Computed values

| crystal | space group | functional | C_abs/V of a small sphere in water (400–700 nm) [μm²/μm³] | C_abs/V of a small sphere in water (700–1350 nm) [μm²/μm³] |
|---|---|---|---|---|
| ZrCoPtIn | F-43m | r²SCAN | 9.9 | 3.8 |
| Mg2IrGa | P63/mmc | r²SCAN | 20 | 9.8 |
| Ta4Rh3Pd9 | P-6m2 | r²SCAN | 6.6 | 2.2 |
| InNb2S4 | Imm2 | r²SCAN | 7.5 | 3.8 |
| RaCeMn2O5 | P4/mmm | r²SCAN+U | 3.0 | 14 |
| WMoC2 | Imm2 | r²SCAN | 7.4 | 2.6 |
| Ti2Ta3Si4 | P21/c | r²SCAN | 15 | 5.3 |
| Cu2Te2Se5 | C2/m | r²SCAN+rVV10 | 14 | 4.2 |
| Y4InN3 | P63/mmc | r²SCAN | 24 | 11 |
| V4AuZnC2 | P-6m2 | r²SCAN | 14 | 4.5 |
| SrIr2Al5 | Immm | r²SCAN | 24 | 5.5 |
| TiPt3Ga | C2/c | r²SCAN | 11 | 4.0 |
| Sr2RhAuC | P4/mmm | r²SCAN | 27 | 6.7 |
| NbCoRhZn | F-43m | r²SCAN | 7.5 | 3.4 |
| Nb3Mo3Si2 | R32 | r²SCAN | 8.8 | 3.4 |
| Cu2SnTe3 | Imm2 | r²SCAN+rVV10 | 10 | 5.9 |
| MgZrIn6 | P4/mmm | r²SCAN | 9.8 | 2.7 |
| La5Cu2Au3Al15 | I4mm | r²SCAN | 13 | 4.5 |
| Cs4Au7Sn2 | R-3m | r²SCAN | 17 | 6.7 |
| MgPd6Sb2 | P-62m | r²SCAN | 21 | 4.5 |
| Mg6InSn5 | Immm | r²SCAN | 9.1 | 3.4 |
| Hf6RuSb2 | P-62m | r²SCAN | 14 | 4.8 |
| TaCoGa2 | P4/mmm | r²SCAN | 15 | 4.8 |
| Ca2MgZnBi4 | I-4m2 | r²SCAN+rVV10 | 8.7 | 9.6 |
| Sr2Au3 | Cmcm | r²SCAN | 26 | 12 |
| ScMg3Zn8 | P3m1 | r²SCAN | 10 | 3.2 |
| Rh2IrAl | I4/mmm | r²SCAN | 9.3 | 2.9 |
| YFeCoSi2 | I-4m2 | r²SCAN | 17 | 7.5 |
| MgZrRh | P4/nmm | r²SCAN | 12 | 5.6 |
| YNi2Ge | P63/mmc | r²SCAN | 24 | 9.2 |
| La2RhIr3 | R-3m | r²SCAN | 13 | 2.5 |
| Pd8PtAl2 | C2/m | r²SCAN | 19 | 3.9 |